CsCl-type LiAu in Pm-3m was studied in PBE+D3(BJ), where its D(E) averaged from about 0.2 eV below to about 0.2 eV above EF equals 0.265 states/eV per atom.

Within r2SCAN, Ag₂MnN₂ in P-3m1, #164 is found to have a D(E) averaged from about 0.2 eV below to about 0.2 eV above EF of 0.235 states/eV per atom, a spin polarization around the Fermi energy of 38.89 % and a maximum spin magnetic moment on a single atom of 2.618 Bohr magnetons.

Within PBE, Hf₃Ge₂ in P4/mbm, #127 (-2% equibiaxial strain in (110)) is found to have a D(E) averaged from about 0.2 eV below to about 0.2 eV above EF of 0.678 states/eV per atom.

ordered Nb₀.₅Ta₀.₅Si in Pmm2, #25 was studied in LDA, where its D(E) averaged from about 0.2 eV below to about 0.2 eV above EF equals 0.390 states/eV per atom and its average Fermi velocity equals 6.758 10⁵ m/s.

ZrCu₂Cd in Fm-3m, #225 was studied in LDA, where its D(E) averaged from about 0.2 eV below to about 0.2 eV above EF equals 0.355 states/eV per atom and its average Fermi velocity equals 5.424 10⁵ m/s.

ordered AlSb₀.₅P₀.₅ in R-3m, #166 was studied in TPSS, where its D(E) averaged from about 0.2 eV below to about 0.2 eV above EF equals 0.375 states/eV per atom and its average Fermi velocity equals 8.716 10⁵ m/s.

Within PBE, TiVGe₄ in F222, #22 (+1.6% strain along [100], no Poisson relaxation) is found to have a D(E) averaged from about 0.2 eV below to about 0.2 eV above EF of 0.471 states/eV per atom, an energy relative to the unstrained structure of 2.419 meV atom⁻¹ and a uniaxial tensile stress (negative in compression) of 3.132 GPa.

Within TPSS, LiTiO₂ in R3m, #160 is found to have a D(E) averaged from about 0.2 eV below to about 0.2 eV above EF of 0.397 states/eV per atom and an average Fermi velocity of 3.827 10⁵ m/s.

rock-salt scandium monoarsenide in Fm-3m, #225 was studied in PBEsol, where its D(E) averaged from about 0.2 eV below to about 0.2 eV above EF equals 0.138 states/eV per atom.

Mo2WN3 in P-6m2 (on the lattice of Mo2CrN3) was studied in LDA, where its D(E) averaged from about 0.2 eV below to about 0.2 eV above EF equals 0.479 states/eV per atom.

Within LAK, GePb3C3Sn in Pm (+2% biaxial strain in the (100) plane, other dimensions held) is found to have a D(E) averaged from about 0.2 eV below to about 0.2 eV above EF of 0.160 states/eV per atom.

ordered Ta₀.₅Nb₀.₅VN₂ in Pmm2, #25 (+2% equibiaxial strain in (001)) was studied in PBE+SOC, where its D(E) averaged from about 0.2 eV below to about 0.2 eV above EF equals 0.107 states/eV per atom.

Within SCAN, Ti₂PN in P4/mmm, #123 is found to have a D(E) averaged from about 0.2 eV below to about 0.2 eV above EF of 0.558 states/eV per atom and an average Fermi velocity of 5.455 10⁵ m/s.

Within LDA, Ba₂HfVS₆ in P-3m1, #164 (remark: doubtful) is found to have a D(E) averaged from about 0.2 eV below to about 0.2 eV above EF of 0.346 states/eV per atom and a maximum spin magnetic moment on a single atom of 0.040 Bohr magnetons.

CoRu in Pm-3m, #221 (at the lattice parameters of CoFe) was studied in PBE, where its D(E) averaged from about 0.2 eV below to about 0.2 eV above EF equals 1.580 states/eV per atom, its average Fermi velocity equals 3.320 10⁵ m/s, its spin polarization around the Fermi energy equals -52.73 %, its second-order elastic constant C11 equals 258.3 GPa, its second-order elastic constant C12 equals 417.3 GPa and its second-order elastic constant C44 equals 225.8 GPa.

Within revPBE, VPdGe in P4/nmm is found to have a D(E) averaged from about 0.2 eV below to about 0.2 eV above EF of 0.974 states/eV per atom.

Within PBE+D3(BJ), KInSn₂O₆ in P4/mmm, #123 (remark: doubtful) is found to have a D(E) averaged from about 0.2 eV below to about 0.2 eV above EF of 0.055 states/eV per atom.

Hf₅CN₄ in R-3m, #166 (+0.75% equibiaxial strain in (0001)) was studied in LDA, where its D(E) averaged from about 0.2 eV below to about 0.2 eV above EF equals 0.275 states/eV per atom, its energy relative to the unstrained structure equals 1.871 meV atom⁻¹ and its mean in-plane stress σ∥ (positive = tensile) equals 4.004 GPa.

Zr₂OsCu in P4/mmm, #123 was studied in PBEsol, where its D(E) averaged from about 0.2 eV below to about 0.2 eV above EF equals 0.801 states/eV per atom and its average Fermi velocity equals 3.280 10⁵ m/s.

Within PBEsol, MnFePd₃Ni₃ in P4mm, #99 (-1% equibiaxial strain in (001)) is found to have a D(E) averaged from about 0.2 eV below to about 0.2 eV above EF of 0.685 states/eV per atom, a spin polarization around the Fermi energy of -37.75 %, a maximum spin magnetic moment on a single atom of 3.617 Bohr magnetons, an energy relative to the unstrained structure of 2.106 meV atom⁻¹ and a mean in-plane stress σ∥ (positive = tensile) of -2.427 GPa.

PtAgCu2 in P4/mmm was studied in PBEsol, where its D(E) averaged from about 0.2 eV below to about 0.2 eV above EF equals 0.287 states/eV per atom.

Within BLYP, ordered NiP₀.₅As₀.₅ in P-6m2, #187 is found to have a D(E) averaged from about 0.2 eV below to about 0.2 eV above EF of 0.585 states/eV per atom.

Within r2SCAN, Fe₂PtNi in P2/m, #10 is found to have a D(E) averaged from about 0.2 eV below to about 0.2 eV above EF of 0.857 states/eV per atom, a spin polarization around the Fermi energy of -64.04 % and a maximum spin magnetic moment on a single atom of 3.044 Bohr magnetons.

SrBiNO₂ in I4/mcm, #140 (P = 5 GPa) was studied in r2SCAN (remark: doubtful), where its D(E) averaged from about 0.2 eV below to about 0.2 eV above EF equals 0.286 states/eV per atom.

AuCrS₂ in P-3m1, #164 was studied in PBE (remark: doubtful), where its D(E) averaged from about 0.2 eV below to about 0.2 eV above EF equals 0.125 states/eV per atom and its spin polarization around the Fermi energy equals 65.83 %.

HfWZr₂Si₄ in Pm, #6 was studied in PBEsol, where its D(E) averaged from about 0.2 eV below to about 0.2 eV above EF equals 0.501 states/eV per atom.

Within SCAN, Ge₂Ga₂Te₅ in P-3m1, #164 is found to have a D(E) averaged from about 0.2 eV below to about 0.2 eV above EF of 0.354 states/eV per atom.

alpha-elemental tantalum (+2.4% strain along [110], no Poisson relaxation) was studied in PBEsol, where its D(E) averaged from about 0.2 eV below to about 0.2 eV above EF equals 1.383 states/eV per atom and its average Fermi velocity equals 5.729 10⁵ m/s.

Within PBE, Co3Ag3Sn2 in Pmm2 (+2% biaxial strain in the (100) plane, other dimensions held) is found to have a D(E) averaged from about 0.2 eV below to about 0.2 eV above EF of 0.999 states/eV per atom, a spin polarization around the Fermi energy of -67.41 %, an energy relative to the unstrained structure of 6.701 meV atom⁻¹ and a mean in-plane stress σ∥ (positive = tensile) of 3.264 GPa.

TaMo in Cmmm, #65 was studied in PBEsol, where its D(E) averaged from about 0.2 eV below to about 0.2 eV above EF equals 0.723 states/eV per atom and its average Fermi velocity equals 6.488 10⁵ m/s.

Ti₄HgPbC₂ in P-6m2, #187 was studied in PBE, where its D(E) averaged from about 0.2 eV below to about 0.2 eV above EF equals 0.404 states/eV per atom.

copper thiogallate in R-3m, #166 ((0001)-plane biaxial strain: +3%, cell clamped out of plane) was studied in revTPSS, where its D(E) averaged from about 0.2 eV below to about 0.2 eV above EF equals 0.351 states/eV per atom and its average Fermi velocity equals 3.819 10⁵ m/s.